First-principles data

r2SCAN predicts that PtAl4Si [P4/mmm] has a DOS within ~0.4 eV of EF of 0.265 states/eV per atom.
HSE06 gives neutral Nᵢ in Ba₂AuIn₃Al₄ [P4̄m2] (30-atom simulation cell) a DOS within ~0.4 eV of EF of 0.291 states/eV per atom.
r2SCAN predicts that Sc₂IrPtIn₄ [Amm2] has a DOS within ~0.4 eV of EF of 0.429 states/eV per atom.
PBEsol predicts that neutral V_{Pd} (next to 4 Cu and 4 Ni) in Pd₃NiCu₂ [P4/mmm] (24-atom simulation cell) has a DOS within ~0.4 eV of EF of 1.104 states/eV per atom, a spin polarization ratio near the Fermi energy of -38.93 %, a net spin magnetisation per cell of 5.033 μB and a maximum site-projected spin moment of 0.903 μB.